Calculated properties

rock salt CaO in Fm-3m, under an applied pressure of 12 GPa; GW (G0W0 from LDA); calculated band gap 6.1 eV; vs experimental value: CaO (Fm-3m) at ambient pressure: band gap = 6.9 eV (direct, from optical data)
InSc6N7 in Immm, shear strain of +4.5% between the [100] and [001] directions; PET-MAD-S 1.6 (machine-learned potential); energy relative to the unstrained cell 9.347 meV/atom; shear stress 5.891 GPa
ScNbAs2 in P-6m2, at 2.5 GPa; SevenNet-0+D3(BJ) (machine-learned potential); volume 18 Å³/atom
SnZrPb2O6 in P4/mmm; PBEsol; mean electron effective mass 0.27 m_e
β-HgS; Stillinger-Weber (force field); bulk modulus 69 GPa; vs experimental value: HgS (cinnabar): bulk modulus = 19.4 GPa (isothermal, powder XRD)
Fe2O3 in R-3c, under uniaxial strain of +2% in the [11-20] direction; rigid-ion Morse (force field); energy relative to the unstrained cell 3.399 meV/atom; uniaxial stress, positive in tension 5.793 GPa
Zr2HfSe5Te, sheet; PBEsol; work function 5.1 eV
SnGeSSe3 in P3m1; LDA (remark: doubtful: it includes the strain energy of another functional's geometry); formation energy -0.3 eV/atom
CrMo2NbN4 in P2/m, (100) in-plane biaxial strain of -1.5%; PBE; volume 10 Å³/atom
TiMg2GeO6 in R3, (10-10) in-plane biaxial strain of -2.4%; PBE+U; calculated smallest direct gap 3.651 eV
Sn3PbBa2O9 in P4/mmm, under uniaxial strain of +3% in the [100] direction; SCAN; calculated band gap 1.4 eV
Zr2CsP2 in I4/mmm; PET-OMat-S (machine-learned potential); shear modulus (Hill average) 10.62 GPa; Young's modulus (Hill average) 28.50 GPa; elastic constant C11 70.10 GPa; elastic constant C12 57.43 GPa; elastic constant C13 2.13 GPa; elastic constant C33 41.13 GPa